| Formula | Space group | System | Functional | Remark | Result |
|---|---|---|---|---|---|
| (111) face of Si with one Si–H bond per top-layer atom | - | ordered monolayer of the alkene C13H24 (Si-H* + R-CH=CH2 → Si-CH2CH2R*, R = undec-10-enyl), 3.91 molecules/nm², 2 per cell | BEEF-vdW on rev-vdW-DF2 geometries | this kind of calculation missed its lab check; such changes were mostly too negative | change in work function after coating, taken as the vacuum-level step with band bending neglected -0.50 eV |
| Ge | Fd-3m, cubic | N substituting for Ge at the 90° Shockley partial, Burgers vector 1/6⟨112⟩, line along ⟨110⟩, glide plane (111), core structure: glide set, with the double-period reconstruction, one defect per 16.1 Å of line | DFT-r2SCAN | not checked against measurements | ε(+1/0) − E_VBM in the bulk 0.11 eV; ε(0/-1) − E_VBM in the bulk 0.22 eV |
| Ag at the Σ13 (431) symmetric tilt boundary with a [-111] tilt axis in bcc molybdenum | - | substitutional at Mo site, 3.95 solute atoms/nm² | LAK + Landauer transport | the same calculation in r2SCAN missed its lab check on pure metals' clean boundaries; may not be converged | ΔγGB (specific resistance change from the clean GB) 0.111 fΩ m²; Sharvin-corrected specific resistance 0.973 fΩ m²; mean reflection coefficient for electrons 52.5 %; Landauer G/A 0.5397 ×10¹⁵ S/m² |
| rutile SnO2 | P4_2/mnm, tetragonal | Zn_Sn-Zn_Sn complex, charge -3, spin 1/2, about Cs symmetry, nucleus: Sn with 6 O at 2.00 to 2.08 Å, 4.66 Å from the atom with the most spin | DFT-HSE06 | - | atomic spin population (Voronoi partitioning) -0.001 electrons; site-projected net spin of s character (PAW sphere) -0.001 electrons |
| reaction Ru(cyclo[CCHCHCHCHCH])(chd)* → Ru(chd)* + cyclo[CCHCHCHCHCH]* on Al/Ru-terminated RuAl(110) | - | chd: 1,3-cyclohexadiene | rev-vdW-DF2 | this method missed its lab check; an adsorbate's ring lies on the surface, and has nearly left its metal | ETS − EIS, with the adsorbed reactant as initial state 1.30 eV |
| a shorted capacitor of tetragonal (P4mm) PbZr0.5Ti0.5O3 (001) between Ni-ended NiAl(001) electrodes | - | 16 cation planes thick, ending in (Zr,Ti)O2 below and PbO above, ordered alloy, CsCl-type NiAl strained to fit the film, abrupt single-domain model, at the bottom electrode | RPBE on r2SCAN+rVV10 geometries | the same calculation in r2SCAN+rVV10 missed its lab check; carriers spilled into the film in r2SCAN+rVV10, so barriers and fields reflect a pinned band edge, not the interface; includes any change in the interface's bonding | electron barrier change ΔΦn upon polarization switching (away from the electrode minus toward it) 1.40 eV |
| Si0.5Ge0.5(100)-(2×1):H (one H per dimer atom) | - | etch step (*Ge)(*Si)(*SiH)GeH + H2O2(g) → (*Si)(*SiH)GeH(OH) + *Ge(OH) (H2O2 breaking the Ge-Ge back bond), Ge with H at 1.54 Å, Si at 2.40 and 2.46 Å and Ge at 2.44 Å in the initial state, 2.44 Å bond ruptured, 1.22 nm² per cell | r2SCAN+rVV10 | one random arrangement of the alloy | d(Ge–O), shorter of the two new bonds, product 1.81 Å; length of the longer of the two newly formed Ge-O bonds in the product 1.84 Å |
| a-In-Zn-O (cation ratio In:Zn = 1:3) | - | Zn atom (neighbours O at 1.99, 2.03, 2.03 and 2.06 Å; nearest metal Zn at 2.78 Å; 2.34 Å from the defect) at interstitial H (charge +1; as a hydroxyl; nearest metals Zn at 2.3 Å, Zn at 2.4 Å, Zn at 2.5 Å, Zn at 2.8 Å and In at 3.3 Å) | r2SCAN ΔSCF | not checked against measurements; a learned potential made the glass; includes a lasting rearrangement of the glass; without the cell's charged background, about 0.2 eV higher per unit of positive charge | ΔEB(Zn 2p) with respect to the pristine-film Zn average 0.29 eV |